HSE06 (partly with r²SCAN force constants) + T-matrix and Boltzmann transport gives C on O's site in α-Ga2O3 (R-3c) (charge -1, 1 unpaired electron, no free-carrier scattering, 1e20 defects/cm³, averaged over directions) (remark: the same calculation in r2SCAN missed its lab check on dopants that give free carriers; the defect's scattering is probably a little low; leaves out scattering by the defect's spin or reorientation; the change in the bonds probably reaches beyond the atoms calculated) a 300 K lattice thermal conductivity with phonon MFPs boundary-limited to 20 nm of 5.44 W m⁻¹ K⁻¹, a 300 K lattice thermal conductivity with phonon MFPs boundary-limited to 100 nm of 8.19 W m⁻¹ K⁻¹ and a 300 K lattice thermal conductivity with phonon MFPs boundary-limited to 1000 nm of 11.8 W m⁻¹ K⁻¹.

HSE06 (partly with r²SCAN force constants) + T-matrix and Boltzmann transport gives a Li substitutional on Zn (Li_Zn) in ZnInGaO4 (R3m) (modeled as ordered, q = -1 defects at 1E20/cm³, no phonon scattering by electrons or holes) (remark: the same calculation in r2SCAN missed its lab check on dopants that give free carriers; the defect's scattering is probably a little low; the real, disordered material conducts heat much less well) a c-axis lattice thermal conductivity κ_L at 300 K of 16.8 W m⁻¹ K⁻¹.

r²SCAN + T-matrix and Boltzmann transport gives a W substitutional on In (W_In) in wurtzite InN (direction-averaged, q = +3, n_def = 1e20 cm⁻³, carrier-phonon scattering not included) (remark: this method missed its lab check on dopants that give free carriers; the defect's scattering is probably a little low) a κ_L (300 K, defect IFC perturbation only) of 53.8 W m⁻¹ K⁻¹.

HSE06 (partly with r²SCAN force constants) + T-matrix and Boltzmann transport gives a Nb substitutional on Si (Nb_Si) in 4H-SiC (4H polytype, quasi-cubic Si site, q = 0, spin moment 1 μ_B, isotropic average) (remark: the same calculation in r2SCAN missed its lab check; leaves out scattering by the defect's spin or reorientation; rough, as it's largely extrapolated to long waves; rough, as its electronic state depends on the k-points; the force constants are rough) a 300 K lattice thermal conductivity at a defect density of 1E21 cm-3 of 39.7 W m⁻¹ K⁻¹.

HSE06 (partly with r²SCAN force constants) + T-matrix and Boltzmann transport predicts that a Br substitutional on O (Br_O) in zincite (ZnO) (direction-averaged, q = +1, n_def = 1e20 cm⁻³, carrier-phonon scattering not included) (remark: the same calculation in r2SCAN missed its lab check on dopants that give free carriers; the defect's scattering is probably a little low) has a 300 K lattice thermal conductivity with phonon MFPs boundary-limited to 20 nm of 8.75 W m⁻¹ K⁻¹, a 300 K lattice thermal conductivity with phonon MFPs boundary-limited to 100 nm of 15.1 W m⁻¹ K⁻¹ and a 300 K lattice thermal conductivity with phonon MFPs boundary-limited to 1000 nm of 23.4 W m⁻¹ K⁻¹.

HSE06 (partly with r²SCAN force constants) + T-matrix and Boltzmann transport gives interstitial Pt in diamond-cubic Ge (Fd-3m) (neutral) (remark: the same calculation in r2SCAN missed its lab check; from a small supercell, whose images affect the defect strongly; rough, as an atom is too loosely held to be harmonic) a phononic thermal conductivity at 300 K with 1 × 10¹⁷ defects per cubic centimeter of 66.1 W m⁻¹ K⁻¹, a lattice thermal conductivity κ_L (300 K, 1e18 defects/cm³) of 63.2 W m⁻¹ K⁻¹, a lattice thermal conductivity (LTC) with 1 × 10^19 defects/cm^3 at T = 300 K of 52.5 W m⁻¹ K⁻¹, a κ_latt(300 K) at a defect concentration of 1×10²⁰ cm⁻³ of 29.4 W m⁻¹ K⁻¹ and a 300 K lattice thermal conductivity at a defect density of 1E21 cm-3 of 10.3 W m⁻¹ K⁻¹.

PBEsol (partly with r²SCAN force constants) + T-matrix and Boltzmann transport predicts that a Cr substitutional on In (Cr_In) in zinc-blende InAs (F-43m) (q = +1, 2S = 2, no scattering by free electrons or holes) (remark: the same calculation in r2SCAN missed its lab check on dopants that give free carriers; the defect's scattering is probably a little low; leaves out scattering by the defect's spin or reorientation; the host's gap nearly or wholly closes in this functional; sensitive to a small gap between the defect's levels) has a phononic thermal conductivity at 300 K with 1 × 10¹⁷ defects per cubic centimeter of 20.8 W m⁻¹ K⁻¹, a lattice thermal conductivity κ_L (300 K, 1e18 defects/cm³) of 20.7 W m⁻¹ K⁻¹, a lattice thermal conductivity (LTC) with 1 × 10^19 defects/cm^3 at T = 300 K of 19.5 W m⁻¹ K⁻¹, a κ_latt(300 K) at a defect concentration of 1×10²⁰ cm⁻³ of 14.0 W m⁻¹ K⁻¹ and a 300 K lattice thermal conductivity at a defect density of 1E21 cm-3 of 6.62 W m⁻¹ K⁻¹.

r²SCAN + T-matrix and Boltzmann transport gives an Ir substitutional on Ge (Ir_Ge) in zinc-blende GeSi (modeled as ordered, uncharged defects at 1E20/cm³, 1 unpaired e⁻ each) (remark: this method missed its lab check; leaves out scattering by the defect's spin or reorientation; the real, disordered material conducts heat much less well) a 300 K lattice thermal conductivity with phonon MFPs boundary-limited to 20 nm of 7.19 W m⁻¹ K⁻¹, a 300 K lattice thermal conductivity with phonon MFPs boundary-limited to 100 nm of 13.3 W m⁻¹ K⁻¹ and a 300 K lattice thermal conductivity with phonon MFPs boundary-limited to 1000 nm of 19.6 W m⁻¹ K⁻¹.

HSE06 (partly with r²SCAN force constants) + T-matrix and Boltzmann transport gives interstitial Al (Al_i) in rutile GeO2 (P4_2/mnm) (direction-averaged, q = +3, n_def = 1e20 cm⁻³, carrier-phonon scattering not included) (remark: the same calculation in r2SCAN missed its lab check on dopants that give free carriers; the defect's scattering is probably a little low) a 300 K lattice thermal conductivity with phonon MFPs boundary-limited to 20 nm of 11.1 W m⁻¹ K⁻¹, a 300 K lattice thermal conductivity with phonon MFPs boundary-limited to 100 nm of 17.0 W m⁻¹ K⁻¹ and a 300 K lattice thermal conductivity with phonon MFPs boundary-limited to 1000 nm of 24.4 W m⁻¹ K⁻¹.

r²SCAN + T-matrix and Boltzmann transport predicts that interstitial N in zinc-blende InP (F-43m) (neutral, 1 unpaired electron, 1e20 defects/cm³) (remark: this method missed its lab check; leaves out scattering by the defect's spin or reorientation; rough, as an atom is too loosely held to be harmonic) has a 300 K lattice thermal conductivity with phonon MFPs boundary-limited to 20 nm of 3.74 W m⁻¹ K⁻¹, a 300 K lattice thermal conductivity with phonon MFPs boundary-limited to 100 nm of 7.98 W m⁻¹ K⁻¹ and a 300 K lattice thermal conductivity with phonon MFPs boundary-limited to 1000 nm of 14.8 W m⁻¹ K⁻¹.